NaY2OF5 in P3m1 / r2SCAN / modulus of rigidity (G) 42 GPa / Young's modulus E 105 GPa
Ba5Sc2Nb14O23F2 in I4/mmm / r2SCAN / modulus of rigidity (G) 96 GPa / Young's modulus E 242 GPa
Nd2Ni2In in Cmmm / r2SCAN / modulus of rigidity (G) 32 GPa / Young's modulus E 83 GPa
Co2AlGe2 in P-3m1 / r2SCAN / modulus of rigidity (G) 74 GPa / Young's modulus E 192 GPa